Simulation summary

1. La2TaN3O (No. 71), neutral vacancy on the tantalum sublattice (V_Ta), supercell of 35 atoms: r2SCAN (remark: doubtful) net spin magnetic moment per cell 0.997 μ_B
2. Mn2CoAl (No. 216), substitutional cadmium on the manganese site (Cd_Mn) (next to 4 Co and 4 Mn), substitution level 1/16: PBEsol (remark: doubtful) net spin magnetic moment per cell 11 μ_B, maximum site-projected spin moment 2.480 μ_B
3. ε-InSe (P-6m2), Zr substituting for In (site 1 of 2), 1 in 16: HISS (remark: doubtful) net spin magnetic moment per cell 1 μ_B
4. Li6CuB4O10 (P1), neutral Cu-on-B antisite (site 2 of 4), 42-atom cell: PBEsol (remark: doubtful) net spin magnetic moment per cell 2 μ_B, maximum site-projected spin moment 0.606 μ_B
5. HfZrO4 (I41md), Bi substituting for Hf, 1 in 4: r2SCAN net spin magnetic moment per cell 1 μ_B, maximum site-projected spin moment 0.154 μ_B
6. YAB (YAl3B4O12), substitutional germanium on the boron site (Ge_B) (site 1 of 2), substitution level 1/8: MVS net spin magnetic moment per cell 1.001 μ_B
7. MnNiCl6 (No. 162), neutral interstitial chlorine (Cl_i), supercell of 24 atoms: LDA net spin magnetic moment per cell 16 μ_B, maximum site-projected spin moment 3.501 μ_B
8. CrCuAl2 (No. 123), substitutional manganese on the chromium site (Mn_Cr), substitution level 1/8: PBEsol (remark: doubtful) net spin magnetic moment per cell 10.73 μ_B
9. CsMgBr3 (No. 194), neutral interstitial bromine (Br_i), supercell of 30 atoms: LDA net spin magnetic moment per cell 1 μ_B, maximum site-projected spin moment 0.330 μ_B
10. FeTa2O6 (C2/m), neutral Ta vacancy, 36-atom cell: MS-PBEl net spin magnetic moment per cell 19 μ_B, maximum site-projected spin moment 4.086 μ_B
11. Ruddlesden-Popper Ba2SnO4 (No. 139), substitutional silicon on the oxygen site (Si_O) (next to 1 Sn), substitution level 1/20: r2SCAN+rVV10 net spin magnetic moment per cell 2 μ_B, maximum site-projected spin moment 0.747 μ_B
12. PtCoO2 (No. 166), substitutional niobium on the cobalt site (Nb_Co), substitution level 1/7: LDA (remark: doubtful: the smearing may have much effect on the result) net spin magnetic moment per cell 0.000 μ_B, maximum site-projected spin moment 0.000 μ_B
13. TiMnO4 (P21/c), S substituting for O (next to 1 Mn and 2 Ti), 1 in 24: OFR2 net spin magnetic moment per cell 0.000 μ_B, maximum site-projected spin moment 2.626 μ_B
14. CsCOF3 (No. 14), substitutional aluminum on the carbon site (Al_C), Al doping level: 12.5%: r2SCAN+D4 net spin magnetic moment per cell 1 μ_B, maximum site-projected spin moment 0.781 μ_B
15. Sr2ZrMnO6 (Fm-3m), La substituting for Sr, 1 in 8: r2SCAN-L (remark: not the ground state) net spin magnetic moment per cell 11 μ_B, maximum site-projected spin moment 2.468 μ_B
16. GdTlSe2 (R-3m), Mg substituting for Tl, 1 in 7: HSE06 net spin magnetic moment per cell 50 μ_B, maximum site-projected spin moment 6.899 μ_B
17. InSiTe3, Ga substituting for Si in a sheet, 1 in 6: r2SCAN+rVV10 net spin magnetic moment per cell 1 μ_B, maximum site-projected spin moment 0.048 μ_B
18. Fr2ZnF4 (No. 139), substitutional sulfur on the fluorine site (S_F) (next to 1 Zn), substitution level 1/20: r2SCAN+D3(BJ) net spin magnetic moment per cell 1 μ_B, maximum site-projected spin moment 0.579 μ_B
19. Cs3AuO (No. 194), neutral vacancy on the oxygen sublattice (V_O), supercell of 30 atoms: PBEsol (remark: doubtful) net spin magnetic moment per cell 0.243 μ_B, maximum site-projected spin moment 0.003 μ_B
20. RbLiZnSe2 (No. 119), substitutional arsenic on the selenium site (As_Se), substitution level 1/18: PBEsol net spin magnetic moment per cell 1 μ_B, maximum site-projected spin moment 0.358 μ_B
21. Bi4Si3O12 (No. 220), substitutional rhenium on the bismuth site (Re_Bi), substitution level 1/8: r2SCAN net spin magnetic moment per cell 2 μ_B
22. monoclinic LaPO4, substitutional fluorine on the oxygen site (F_O) (site 2 of 4), substitution level 1/16: r2SCAN net spin magnetic moment per cell 1 μ_B, maximum site-projected spin moment 0.265 μ_B
23. ordered MoSSe0.5Te0.5 (No. 187), substitutional iodine on the selenium site (I_Se), substitution level 1/6: r2SCAN+rVV10 net spin magnetic moment per cell 0.994 μ_B, maximum site-projected spin moment 0.231 μ_B
24. SrP4 (No. 14), neutral vacancy on the phosphorus sublattice (V_P) (4-fold site), supercell of 30 atoms: r2SCAN+D3(BJ)-ATM net spin magnetic moment per cell 1 μ_B, maximum site-projected spin moment 0.236 μ_B